DFT results

r2SCAN run on YAm₂TaO₆ [P2₁/c] finished: electron mass (along b) = 0.67 m_e, electron mass (at 17° from a) = 1.1 m_e, electron mass (at 17° from the normal to the ab plane) = 2.0 m_e
r2SCAN run on FeCo₂InC [P4/mmm] finished: electrons per atom (filled shells, Fe 3d) = 6.7, band centre from the Fermi level (filled shells, Fe 3d) = -2.73 eV, electrons per atom (filled shells, Co 3d) = 7.8, band centre from the Fermi level (filled shells, Co 3d) = -2.06 eV, electrons per atom (filled shells, In 5s) = 1.2, band centre from the Fermi level (filled shells, In 5s) = -7.04 eV
r2SCAN run on LaCrZr₂N₄ [Cmcm] finished: formation energy = -1.53 eV per atom
r2SCAN run on Sr₄AgN [P2₁/c] finished: mean Bader charge (Sr) = 1.07 e, mean Bader charge (Ag) = -2.19 e, mean Bader charge (N) = -2.10 e
r2SCAN run on Ni₄RuZn₅ [Pmmm] finished: states at the Fermi level per eV per atom of its element (Ni 3d) = 0.37, states at the Fermi level per eV per atom of its element (Ru 4d) = 1.04, states at the Fermi level per eV per atom of its element (Zn 3d) = 0.014
r2SCAN+U run on Li₄FeGeO₆ [C2] finished: mean spins with what they induce (Fe) = 4 μB
HSE06 run on C₁₂H₂₃N₂P [Cmc2₁] finished: theoretical least direct gap = 4.62 eV, theoretical band gap with spin-orbit coupling = 4.62 eV
r2SCAN+rVV10 run on ErSCl [Pmmn] finished: bulk modulus = 32 GPa